{"formula": "AgTe₃", "sg": "Im3̄m", "xc": "r2SCAN+rVV10", "imaginary part of the interband dielectric function at 3 eV": 3.5, "imaginary part of the interband dielectric function at 5 eV": 4.2}
{"formula": "Tl₂LaLi", "sg": "Fm3̄m", "xc": "r2SCAN", "imaginary part of the interband dielectric function at 0.5 eV": 64, "imaginary part of the interband dielectric function at 0.75 eV": 51, "imaginary part of the interband dielectric function at 1 eV": 30, "imaginary part of the interband dielectric function at 1.25 eV": 23, "imaginary part of the interband dielectric function at 1.5 eV": 25, "imaginary part of the interband dielectric function at 2 eV": 15}
{"formula": "Hf3Au2In3", "sg": "P-62m", "xc": "r2SCAN", "imaginary part of the interband dielectric function at 0.5 eV": 48, "imaginary part of the interband dielectric function at 0.75 eV": 44, "imaginary part of the interband dielectric function at 1 eV": 44, "imaginary part of the interband dielectric function at 1.25 eV": 40, "imaginary part of the interband dielectric function at 1.5 eV": 37, "imaginary part of the interband dielectric function at 2 eV": 19}
{"formula": "Ga₆TiZr", "sg": "P4/mmm", "xc": "r2SCAN", "imaginary part of the interband dielectric function at 0.5 eV": 65, "imaginary part of the interband dielectric function at 0.75 eV": 43, "imaginary part of the interband dielectric function at 1 eV": 36, "imaginary part of the interband dielectric function at 1.25 eV": 24, "imaginary part of the interband dielectric function at 1.5 eV": 17, "imaginary part of the interband dielectric function at 2 eV": 18}
{"formula": "Fe3Co4Al", "sg": "P4/mmm", "xc": "r2SCAN", "imaginary part of the interband dielectric function at 0.5 eV": 42, "imaginary part of the interband dielectric function at 0.75 eV": 15, "imaginary part of the interband dielectric function at 1 eV": 12, "imaginary part of the interband dielectric function at 1.25 eV": 20, "imaginary part of the interband dielectric function at 1.5 eV": 23, "imaginary part of the interband dielectric function at 2 eV": 25}
{"formula": "TiVN", "sg": "P21/c", "xc": "r2SCAN", "imaginary part of the interband dielectric function at 0.5 eV": 62, "imaginary part of the interband dielectric function at 0.75 eV": 50, "imaginary part of the interband dielectric function at 1 eV": 41, "imaginary part of the interband dielectric function at 1.25 eV": 33, "imaginary part of the interband dielectric function at 1.5 eV": 28, "imaginary part of the interband dielectric function at 2 eV": 24}
{"formula": "Cu₃Ba₂Si₅", "sg": "Ibam", "xc": "r2SCAN", "imaginary part of the interband dielectric function at 3 eV": 15, "imaginary part of the interband dielectric function at 5 eV": 8.3}
{"formula": "Ir₅Y₃B₂", "sg": "P4/mbm", "xc": "r2SCAN", "imaginary part of the interband dielectric function at 3 eV": 12, "imaginary part of the interband dielectric function at 5 eV": 9.4}
{"formula": "BaGeP", "sg": "P2₁/m", "xc": "r2SCAN+rVV10", "imaginary part of the interband dielectric function at 0.5 eV": 5.5, "imaginary part of the interband dielectric function at 0.75 eV": 4.0, "imaginary part of the interband dielectric function at 1 eV": 4.3, "imaginary part of the interband dielectric function at 1.25 eV": 7.6, "imaginary part of the interband dielectric function at 1.5 eV": 7.4, "imaginary part of the interband dielectric function at 2 eV": 6.3}
{"formula": "Pt2AgIn", "sg": "P4/mmm", "xc": "r2SCAN", "imaginary part of the interband dielectric function at 0.5 eV": 34, "imaginary part of the interband dielectric function at 0.75 eV": 78, "imaginary part of the interband dielectric function at 1 eV": 56, "imaginary part of the interband dielectric function at 1.25 eV": 29, "imaginary part of the interband dielectric function at 1.5 eV": 25, "imaginary part of the interband dielectric function at 2 eV": 19}
{"formula": "Ir₆ZrMg₅", "sg": "Cmmm", "xc": "r2SCAN", "imaginary part of the interband dielectric function at 0.5 eV": 60, "imaginary part of the interband dielectric function at 0.75 eV": 20, "imaginary part of the interband dielectric function at 1 eV": 10, "imaginary part of the interband dielectric function at 1.25 eV": 7.8, "imaginary part of the interband dielectric function at 1.5 eV": 7.3, "imaginary part of the interband dielectric function at 2 eV": 15}
{"formula": "AuPt₄", "sg": "R3̄m", "xc": "r2SCAN", "imaginary part of the interband dielectric function at 3 eV": 10, "imaginary part of the interband dielectric function at 5 eV": 4.5}
{"formula": "Co₃Zr₂Si₄", "sg": "Cmce", "xc": "r2SCAN", "imaginary part of the interband dielectric function at 0.5 eV": 55, "imaginary part of the interband dielectric function at 0.75 eV": 37, "imaginary part of the interband dielectric function at 1 eV": 34, "imaginary part of the interband dielectric function at 1.25 eV": 28, "imaginary part of the interband dielectric function at 1.5 eV": 23, "imaginary part of the interband dielectric function at 2 eV": 15}
{"formula": "Ga₃Sr₂Ge", "sg": "Pmm2", "xc": "r2SCAN", "imaginary part of the interband dielectric function at 0.5 eV": 13, "imaginary part of the interband dielectric function at 0.75 eV": 11, "imaginary part of the interband dielectric function at 1 eV": 9.8, "imaginary part of the interband dielectric function at 1.25 eV": 9.3, "imaginary part of the interband dielectric function at 1.5 eV": 8.6, "imaginary part of the interband dielectric function at 2 eV": 19}
{"formula": "Ga₂ZnCa₃", "sg": "P4/mmm", "xc": "r2SCAN", "imaginary part of the interband dielectric function at 3 eV": 7.6, "imaginary part of the interband dielectric function at 5 eV": 4.6}
{"formula": "Ir₂B", "sg": "P6₃/mmc", "xc": "r2SCAN", "imaginary part of the interband dielectric function at 0.5 eV": 41, "imaginary part of the interband dielectric function at 0.75 eV": 21, "imaginary part of the interband dielectric function at 1 eV": 26, "imaginary part of the interband dielectric function at 1.25 eV": 25, "imaginary part of the interband dielectric function at 1.5 eV": 21, "imaginary part of the interband dielectric function at 2 eV": 23}
{"formula": "Zn₃CuBa₂Ge₄", "sg": "P4̄m2", "xc": "r2SCAN", "imaginary part of the interband dielectric function at 3 eV": 16, "imaginary part of the interband dielectric function at 5 eV": 8.0}
{"formula": "Bi₂TiZr₆", "sg": "P6̄2m", "xc": "r2SCAN", "imaginary part of the interband dielectric function at 0.5 eV": 66, "imaginary part of the interband dielectric function at 0.75 eV": 53, "imaginary part of the interband dielectric function at 1 eV": 39, "imaginary part of the interband dielectric function at 1.25 eV": 31, "imaginary part of the interband dielectric function at 1.5 eV": 31, "imaginary part of the interband dielectric function at 2 eV": 22}
{"formula": "PtPd₃La₂Si₄", "sg": "P4̄m2", "xc": "r2SCAN", "imaginary part of the interband dielectric function at 3 eV": 8.1, "imaginary part of the interband dielectric function at 5 eV": 7.5}
{"formula": "Ga₂Sc", "sg": "Imma", "xc": "r2SCAN", "imaginary part of the interband dielectric function at 3 eV": 18, "imaginary part of the interband dielectric function at 5 eV": 12}
{"formula": "In₄IrRh", "sg": "P4/mmm", "xc": "r2SCAN", "imaginary part of the interband dielectric function at 0.5 eV": 9.6, "imaginary part of the interband dielectric function at 0.75 eV": 7.3, "imaginary part of the interband dielectric function at 1 eV": 8.0, "imaginary part of the interband dielectric function at 1.25 eV": 6.4, "imaginary part of the interband dielectric function at 1.5 eV": 5.7, "imaginary part of the interband dielectric function at 2 eV": 5.5}
{"formula": "Al₃RhLa₂", "sg": "R3̄m", "xc": "r2SCAN", "imaginary part of the interband dielectric function at 3 eV": 14, "imaginary part of the interband dielectric function at 5 eV": 7.7}
{"formula": "In₈Au₃Ba₃", "sg": "Immm", "xc": "r2SCAN", "imaginary part of the interband dielectric function at 0.5 eV": 66, "imaginary part of the interband dielectric function at 0.75 eV": 50, "imaginary part of the interband dielectric function at 1 eV": 35, "imaginary part of the interband dielectric function at 1.25 eV": 30, "imaginary part of the interband dielectric function at 1.5 eV": 27, "imaginary part of the interband dielectric function at 2 eV": 26}
{"formula": "GaCu₂IrSc₄", "sg": "R3̄m", "xc": "r2SCAN", "imaginary part of the interband dielectric function at 0.5 eV": 74, "imaginary part of the interband dielectric function at 0.75 eV": 44, "imaginary part of the interband dielectric function at 1 eV": 25, "imaginary part of the interband dielectric function at 1.25 eV": 15, "imaginary part of the interband dielectric function at 1.5 eV": 14, "imaginary part of the interband dielectric function at 2 eV": 12}
{"formula": "Y5Te3", "sg": "P63/mcm", "xc": "r2SCAN+rVV10", "imaginary part of the interband dielectric function at 0.5 eV": 65, "imaginary part of the interband dielectric function at 0.75 eV": 46, "imaginary part of the interband dielectric function at 1 eV": 35, "imaginary part of the interband dielectric function at 1.25 eV": 24, "imaginary part of the interband dielectric function at 1.5 eV": 20, "imaginary part of the interband dielectric function at 2 eV": 12}
{"formula": "RuAg₂O₄", "sg": "C2/m", "xc": "r2SCAN", "imaginary part of the interband dielectric function at 3 eV": 5.5, "imaginary part of the interband dielectric function at 5 eV": 5.6}
{"formula": "Rh₄HfMgSc₂", "sg": "R3̄m", "xc": "r2SCAN", "imaginary part of the interband dielectric function at 0.5 eV": 91, "imaginary part of the interband dielectric function at 0.75 eV": 51, "imaginary part of the interband dielectric function at 1 eV": 42, "imaginary part of the interband dielectric function at 1.25 eV": 32, "imaginary part of the interband dielectric function at 1.5 eV": 21, "imaginary part of the interband dielectric function at 2 eV": 11}
{"formula": "Ni₄Ca₃Ge₄", "sg": "I4̄3m", "xc": "r2SCAN", "imaginary part of the interband dielectric function at 3 eV": 11, "imaginary part of the interband dielectric function at 5 eV": 8.0}
{"formula": "TiHfP₂", "sg": "P6̄m2", "xc": "r2SCAN", "imaginary part of the interband dielectric function at 3 eV": 11, "imaginary part of the interband dielectric function at 5 eV": 9.4}
{"formula": "YAuGe", "sg": "P63mc", "xc": "r2SCAN", "imaginary part of the interband dielectric function at 0.5 eV": 13, "imaginary part of the interband dielectric function at 0.75 eV": 11, "imaginary part of the interband dielectric function at 1 eV": 11, "imaginary part of the interband dielectric function at 1.25 eV": 14, "imaginary part of the interband dielectric function at 1.5 eV": 19, "imaginary part of the interband dielectric function at 2 eV": 43}
{"formula": "Pd₇YP₂", "sg": "I4/mmm", "xc": "r2SCAN", "imaginary part of the interband dielectric function at 0.5 eV": 30, "imaginary part of the interband dielectric function at 0.75 eV": 20, "imaginary part of the interband dielectric function at 1 eV": 16, "imaginary part of the interband dielectric function at 1.25 eV": 12, "imaginary part of the interband dielectric function at 1.5 eV": 19, "imaginary part of the interband dielectric function at 2 eV": 23}
{"formula": "YbAu2In4", "sg": "P21/m", "xc": "r2SCAN", "imaginary part of the interband dielectric function at 0.5 eV": 94, "imaginary part of the interband dielectric function at 0.75 eV": 47, "imaginary part of the interband dielectric function at 1 eV": 37, "imaginary part of the interband dielectric function at 1.25 eV": 33, "imaginary part of the interband dielectric function at 1.5 eV": 35, "imaginary part of the interband dielectric function at 2 eV": 29}